{"compound": "Ge5 Y3", "space_group": "P6̄2c, no. 190", "method": "r2SCAN", "formation energy [eV per atom]": -0.77}
{"compound": "shimazakiite-4O (calcium pyroborate)", "method": "r2SCAN", "formation energy [eV per atom]": -3.07, "expt.": "Ca2B2O5 (phase not stated): formation enthalpy -2757 kJ/mol (298 K)"}